LAK ΔSCF on r2SCAN geometries predicts that a Zn atom (neighbours O at 1.95, 1.95 and 2.01 Å; H at 1.60 Å; nearest metal Zn at 2.67 Å; 1.6 Å from the defect) at an O vacancy holding one H (charge -1; as H on metal; the missing O was bonded to 4 Zn; nearest metals Zn at 1.7 Å, Zn at 1.7 Å, Zn at 1.9 Å, Zn at 2.3 Å and Zn at 3.2 Å) in amorphous indium-zinc oxide (1:2 In:Zn) (remark: not checked against measurements; a learned potential made the glass; it may ionize in a larger cell; metals trap two of the electrons, and in HSE06 such forms are almost never as stable as charge +1; without the cell's charged background, about 0.2 eV higher per unit of positive charge) has a core-level Zn 2p binding-energy shift (relative to its element's mean in the defect-free film) of 0.29 eV.